Computed values

We ran detailed balance with unit sticking on RPBE//rev-vdW-DF2 on adsorbed CH2CHCHCCCH2 on Al/Ir-terminated IrAl(110) (remark: the same calculation in rev-vdW-DF2 missed its lab check on binding energies) and found that its log10 of the rate constant for desorption in s⁻¹ at 200 °C is 1.7, its log10 of the rate constant for desorption in s⁻¹ at 300 °C is 5.0 and its log10 of the rate constant for desorption in s⁻¹ at 400 °C is 7.3.
We ran r2SCAN+rVV10 on the reaction SiHCl3(g) → SiHCl2* + Cl* (dissociative adsorption; the two halves go to the two atoms of one dimer) at whichever two nearby dimer atoms give the lowest path (bare Si and bare Si) on clean Si(001)-2x1 with its in-plane lattice constant changed by +3.0% (2.51 nm² cell) and found that its ΔE_ZPE of the intrinsic activation barrier (adsorbed state → TS) is -0.01 eV, its zero-point energy correction to the transition-state energy relative to the separated reactants is 0.00 eV, its zero-point energy correction to the adsorption energy before reaction is 0.01 eV and its ZPE(product) − ZPE(separated reactants) is 0.03 eV.
When a Zn atom (bonded to 4 O; 3.93 Å from the defect) at an O vacancy holding two H (charge 0; as two H on metals; the missing O was bonded to 2 In and 1 Ga; nearest metals Ga at 1.9 Å, In at 2.3 Å, In at 2.3 Å, In at 3.5 Å and Zn at 4.0 Å) in amorphous InGaZnO4 of low density (4.75 g/cm³) is calculated with r2SCAN (remark: not checked against measurements; a learned potential made the glass; with the core hole its sign may differ), the Zn 1s XPS binding energy shift (initial-state approximation) referenced to the mean of all Zn sites in the defect-free film is -0.12 eV and the initial-state contribution to the Zn 1s binding energy shift, referenced to the same atom with no defect present is 0.06 eV.
When K2SnBi (Pbcm) (r2SCAN structure, axes c < a < b) is calculated with PBEsol (remark: without dispersion, so weakly bound layers or chains may lie too far apart), the resistivity–mean free path product for transport along a, constant-λ approximation is 329 ×10⁻¹⁶ Ω m², the product of bulk resistivity and electron mean free path for current along b, with constant mean free path is 219 ×10⁻¹⁶ Ω m², the ρ₀λ product along c (constant mean free path approximation) is 27.3 ×10⁻¹⁶ Ω m² and the resistivity-mean free path product ρλ in the constant-λ approximation (from the orientationally averaged conductivity) is 67.9 ×10⁻¹⁶ Ω m².
When the gas-phase dissociative ionization e⁻ + BH2(NEtMe) → BH2⁺ + NEtMe + 2 e⁻ is calculated with r2SCAN-D4//ωB97X-D3(BJ) (remark: not checked against measurements), the reaction threshold energy from thermochemistry at 0 K is 13.82 eV.
We ran r2SCAN+rVV10 on polar orthorhombic (Pca21) Hf0.5Zr0.5O2 with Gd on 12.5% of the cation sites, Ce on 6.25% of the cation sites and compensating vacancies on 3.12% of the O sites (stress-free, one quasi-random Hf13Zr13Gd4Ce2O62 cell, single domain, axis 1 the long one and 3 along the polarization as counted from fluorite) (remark: not checked against measurements; the polar phase is strongly distorted; a more distorted form of the stress-free polar phase is lower) and found that its d31 is 10.2 pm/V, its d32 is -0.6 pm/V, its d15 is 1.7 pm/V and its d24 is 17.9 pm/V.
When a Ga atom (bonded to 4 O; 3.59 Å from the defect) at interstitial H (charge -1; as H on metal; nearest metals Ga at 1.6 Å, Zn at 2.5 Å, Ga at 2.7 Å, In at 2.9 Å and In at 3.3 Å) in amorphous InGaZnO_x (In/Ga/Zn molar ratio 1/4/1) is calculated with LAK on r2SCAN geometries (remark: such values missed their lab check; a learned potential made the glass; usually not the lowest form at this charge), the quadrupole interaction constant C_Q of the ⁷¹Ga nucleus is 18.0 MHz.
We ran r2SCAN+rVV10 on the reaction N-H* + RuCpEt(CO)2 → N-RuEt(CO)2* + CpH (RuCpEt(CO)2 = dicarbonyl(cyclopentadienyl)(ethyl)ruthenium) at a full inhibitor layer of acetic acid (bound by AcOH + NH2* → C2H3O2* + NH3; 4.3 per nm²), less one molecule per cell, on amorphous Si3N4 surface with 4.3 NH2 nm⁻² and 4.3 NH nm⁻² (1.16 nm² cell) (remark: not checked against measurements; its edge-sharing tetrahedra may be unusually reactive; one patch of a glass that a learned potential made; the slab has a lower form) and found that its ΔETS (vs. separated reactants) is 1.58 eV, its Ea from the adsorbed state is 2.44 eV, its ΔE‡ shift of the TS level by the inhibitor (inhibited − uninhibited, best site on each) is 0.71 eV, its final-state energy with products adsorbed, relative to reactants at infinite separation is 1.08 eV and its reaction energy between isolated reactants and isolated products is 1.42 eV.
When the gas-phase reaction TiCl3(NHMe) → TiHCl3 + HN=CH2 is calculated with transition-state theory on PBE0-D3(BJ) (remark: not checked against measurements; the saddle lies below the separated products), the log10 of the high-pressure-limit rate constant in s⁻¹ at 200 °C is -11.3, the log10 of the high-pressure-limit rate constant in s⁻¹ at 300 °C is -7.1 and the log10 of the high-pressure-limit rate constant in s⁻¹ at 400 °C is -4.1.
When the gas-phase dissociative ionization e⁻ + Rh(C5Me5)(C2H4) → Rh(C5Me5) + C2H4⁺ + 2 e⁻ is calculated with B2GP-PLYP-D3(BJ)//ωB97X-D3(BJ) (remark: not checked against measurements), the reaction threshold energy from thermochemistry at 0 K is 12.72 eV.
When dissociative electron ionisation of an isolated C2F5CH2OH molecule giving neutral CF3CFCH2OH, F⁺ and 2 outgoing electrons (parent molecule: 2,2,3,3,3-pentafluoro-1-propanol) is calculated with ωB97M-V//ωB97X-D3(BJ), the reaction threshold energy from thermochemistry at 0 K is 22.50 eV.
We ran transition-state theory on rev-vdW-DF2//r2SCAN+rVV10 on the reaction Ru(tmm)(CO)3 → C7H5O3Ru* + H* (by C-H scission, on the surface's metal atoms; Ru(tmm)(CO)3 = tricarbonyl(trimethylenemethane)ruthenium) on Ru(0001)-(2×2)-O (0.25 ML, hcp sites) (1.01 nm² cell, gas at 10 Pa) (remark: this method missed its lab check on sticking probabilities) and found that its activation energy of the reaction from the adsorbed state, from the local Arrhenius slope at 250 °C is 1.00 eV, its decadic logarithm of the rate coefficient in s⁻¹ for reaction out of the adsorbed state at 250 °C is 4.5, its log10 kr (reverse reaction, kr in s⁻¹) at 250 °C is 9.4 and its log10 of the reactive uptake coefficient at 250 °C is 0.0.
When the reaction O-H* + HfI4 → O-HfI3* + HI at a full inhibitor layer of butylphosphonic acid (bound by BuPO3H2 + OH* → PC4H10O3* + H2O; 3.4 per nm²), less one molecule per cell, on amorphous SiO2 surface bearing 4.1 OH groups per nm² (1.45 nm² cell) is calculated with r2SCAN+rVV10 (remark: not checked against measurements; one patch of a glass that a learned potential made; the separated products may be too high; the slab has a lower form), the reaction energy between isolated reactants and isolated products is -0.71 eV.
When amorphous Ga-Zn-O (Ga:Zn = 1:2) containing one interstitial H2 molecule (mean over sites beside voids, Fermi level at the conduction band minimum, against H2 gas) is calculated with r2SCAN (remark: a learned potential made the glass; not checked against measurements), the formation energy of molecular H2 (q = 0) is -0.03 eV.
When the product complex of the gas-phase ligand exchange ScCp3 + AlH3 → ScHCp2 + AlH2Cp (singlet) is calculated with PW6B95-D3(BJ)//ωB97X-D3(BJ) (remark: not checked against measurements), the ΔH_298 with respect to the isolated reactants is -142.6 kJ/mol.
When the O-Si pair (O(i)–Si(C)) in 4H-SiC (P63mc) (4H polytype, charge +2, C1 symmetry, local vibrational mode: the highest of 5, mostly of atoms other than the defect's O and Si, in a phonon gap) is calculated with r2SCAN (remark: its lab check passed, but had no case like this), the ω_harm is 721 cm^-1, the ω_harm (defect ²⁸Si → ³⁰Si) is 719 cm^-1 and the harmonic vibrational frequency with carbon-13 substituted for carbon-12 at a neighbouring site 2.32 Å from the defect's silicon atom is 714 cm^-1.
When Si–C bond cleavage by aqueous HF2⁻ in the low-k organosilicate cluster model Si(CH3)3-CH3 (3 further explicit waters, etchant at 1 mol/L, direct path with no adduct) is calculated with PBE0-D3(BJ)/SMD//B3LYP-D4 (remark: this method missed its lab check; the change with temperature is unreliable; B3LYP-D4 and ωB97M-V disagree, so the saddle may be misplaced), the per-bond log10 TST rate (rate in s⁻¹) for 1 M etchant at T = 80 °C is -15.7.
When gaseous GaMe2(NHMe)⁺ (doublet, cation of: dimethyl(methylamido)gallium) is calculated with ωB97X-D3(BJ), the Hirshfeld charge q(Ga) is 0.66 e, the net Hirshfeld charge of each methyl (CH3) ligand is -0.03 e, the Hirshfeld charge on the methylamido ligand is 0.41 e, the Hirshfeld Nα − Nβ for the Ga atom is 0.04, the Hirshfeld fragment spin population per methyl ligand is 0 and the Hirshfeld spin population on the methylamido ligand is 0.96.
When the reaction Si-N + HBr → Si-Br + H-N of one molecule with one Si-N bond in Si2N2O with an amorphous structure (at one 1.72 Å bond picked for a low transition state, with the attacked Si bonded to 1 O and 3 N, and the leaving N to 3 Si at angles of 87° and 122° to the bond) is calculated with transition-state theory on r2SCAN+rVV10 (remark: not checked against measurements; a learned potential made the glass; may be several orders of magnitude too high; the highest of 2 saddles; the attacked bond doesn't fully break; no tunnelling or back reaction), the lg k at 25 °C (rate constant k in s⁻¹, reactant molecule already beside the bond) is 10.1 and the log10 per-bond rate (s⁻¹, equilibrated with 1 bar of gas, 25 °C) is -6.1.
When off-center Si on Ta's site in TaSi2 (P6222) is calculated with r2SCAN + dilute-defect thermodynamics (remark: not checked against measurements), the effective energy of formation of the defect at low temperature, stoichiometric crystal is 3.37 eV.
When Al(CH3CH(CH2)CH3)2Cp/RhAl(110) (Al/Rh termination) is calculated with rev-vdW-DF2 (remark: some starts fell apart, so it may be short-lived), the C–H bond length in the adsorbate is 1.14 Å.
When gaseous ICl3 (name: iodine trichloride) is calculated with ωB97X-D3(BJ), the length of the shortest bond between central I and ligand Cl is 2.283 Å, the maximum centre-to-ligand I–Cl distance is 2.419 Å, the Cl-I-Cl bond angle (min.) is 88 deg and the largest Cl–I–Cl bond angle is 177 deg.
When a Ga atom (bonded to 4 O at 1.83 to 1.90 Å) (the highest in coupling of 3 such) in amorphous Ga-Zn oxide (Ga:Zn = 2:1) (defect-free, quenched sample 1) is calculated with LAK on r2SCAN geometries (remark: such values missed their lab check; a learned potential made the glass), the quadrupole interaction constant C_Q of the ⁷¹Ga nucleus is 9.6 MHz.
When the gas-phase ligand-exchange reaction TiCl4 + SiH2Cl2 → TiHCl3 + SiHCl3 is calculated with ωB97X-D3(BJ), the distance between the Ti and Cl atoms of the reacting bond in the first reactant is 2.16 Å, the Ti–Cl Mayer bond order in the first reactant (reacting bond) is 1.20, the net charge on the Ti atom in reactant 1 by Hirshfeld partitioning is 0.42 e, the Si–H bond length (reacting bond, second reactant) is 1.47 Å, the Mayer bond order of the reacting Si-H bond in the second reactant is 0.94 and the Hirshfeld charge at the Si center of the second reactant is 0.35 e.